Crystal; Case; Functional; Remark; Result
amorphous InGaZnO4 of low density (5.24 g/cm³); "Zn atom (bonded to 3 O; 3.35 Å from the defect) at an O vacancy holding one H (charge -1; as H on metal; the missing O was bonded to 1 In, 1 Ga and 1 Zn; nearest metals Zn at 1.5 Å, Ga at 1.9 Å, In at 2.2 Å, Zn at 2.7 Å and In at 3.1 Å)"; HSE06 on r²SCAN geometries; "such values missed their lab check; a learned potential made the glass; metals trap two of the electrons, and in HSE06 such forms are almost never as stable as charge +1"; C_Q(⁶⁷Zn) 47.1 MHz
hydroxylated m-HfO2(-111) with 2.3 terminal and 2.3 bridging OH groups per nm²; "band of the antisymmetric Hf-O stretch of O bonded to three Hf (mixed with the bend of OH bonded to two Hf; skeletal bend at Hf bonded to seven O; one mode per cell) at the reacting site after the step O-HfCl3* + H2O → O-HfCl2(OH)* + HCl (earlier: HfCl4 binds at O-H and loses Cl as HCl), cell area 1.3 nm²"; r²SCAN+rVV10; the product may have lower forms; "average interatomic distance in the bonds that stretch 2.008 Å; Cartesian IFC between the bonded atoms in the bond direction 11.0 eV/Å²; relative weight of the specified vibration in the band 34 %"